Calculated properties

compound; symmetry; case; functional; remark; ρab (phonon-limited, 300 K) [μΩ cm]; phonon-limited electrical resistivity ρc at 300 K [μΩ cm]; λ; electron mean free path at 300 K [nm]
Mo5 Nb3; P4/mmm, tetragonal; in the Ta5Nb3 lattice; PBEsol; -; 5.426; 7.473; 0.227; 17.01
Ir1 Sc1 Ti1; P-62m, hexagonal; -; PBEsol; doubtful; 222.0; 98.57; 0.932; 1.220
Mo2 Nb1 Ta1 W4; P-4m2, tetragonal; -; r2SCAN; -; 5.590; 5.372; 0.227; 18.42
Al1 Ca1 Ir2 Ta1; I-4m2, tetragonal; in the CaZrIr2Al lattice; PBEsol; -; 45.57; 39.79; 0.464; 3.898
Ga2 Mg1 Ti1; P4/mmm, tetragonal; -; r2SCAN; -; 11.36; 9.547; 0.179; 14.93
Ca2 Pt3 Rh1; R-3m, rhombohedral; -; r2SCAN; -; 15.53; 14.84; 0.212; 12.67
Cl1 La2 N1; R-3m, rhombohedral; in the La2CCl lattice; PBEsol; -; 26.78; 425.3; 0.242; 9.805
Ti5HfN6; P-3m1; -; PBEsol; -; 17.59; 17.17; 0.673; 4.303